[TM] Sc₂TiB₆ (space group No. 191), (101̄0)-oriented surface, 18.5 Å film: D(E) averaged from about 0.2 eV below to about 0.2 eV above E_F = 0.311 states/eV per atom